DFT results

* Cl-doped MgZnO2 (Pmc2₁), 6.25% Cl_O, 2.6×10²¹ cm⁻³, ordered alloy, periodic array of neutral dopants, site beside 2 Mg and 2 Zn, at the undoped r2SCAN lattice, site symmetry m: r2SCAN meta-GGA (remark: not checked against measurements; another form is close in energy, and other methods may prefer it) average distance from Cl to its nearest neighbors 2.407 Å, shortest Cl nearest-neighbor distance 2.377 Å, d_max(Cl–NN) 2.489 Å, distance of Cl from the ideal lattice position 0.12 Å, mean bond distance between the atom to be replaced and its first neighbours in the perfect host crystal 1.977 Å, average relative change in lattice parameter for an unconstrained cell 1.560 %
* cubic SrTiO3 (Pm-3m) with Cl/(Cl+O) = 4.17% (2.1×10²¹ cm⁻³), periodic array of neutral dopants, at the undoped r2SCAN lattice, site symmetry 4/mmm: r2SCAN meta-GGA (remark: not checked against measurements; forms that distort the whole host were lower) average distance from Cl to its nearest neighbors 2.160 Å, distance of Cl from the ideal lattice position 0.00 Å, mean bond distance between the atom to be replaced and its first neighbours in the perfect host crystal 1.953 Å